Compound & System & Functional & Remark & ⁶⁷Zn quadrupolar coupling constant C_Q [MHz] & EFG asymmetry parameter η \\
\hline
amorphous phase of InGaZnO4 (3 K/ps quench) & Zn atom (with a share of the trapped electrons; neighbours O at 1.97, 1.98 and 1.99 Å; nearest metal In at 2.58 Å; 1.99 Å from the defect) at an O vacancy (charge 0; the missing O was bonded to 1 In, 1 Ga and 1 Zn; nearest metals In at 1.7 Å, Zn at 2.0 Å, Ga at 2.1 Å, Zn at 2.8 Å and Ga at 3.1 Å) & HSE06 on r2SCAN geometries & such values missed their lab check; a learned potential made the glass; it may ionize in a larger cell & 11.0 & 0.27 \\